First-principles data

Crystal & Symmetry & System & Method & Maximum distance from Cs to its first-shell neighbors [Å] & Average transverse strain [%] \\
\hline
CsCdI2Br & Pmmm & +2.4% uniaxial strain along [010] & GGA-PBEsol & 4.836 & -0.619 \\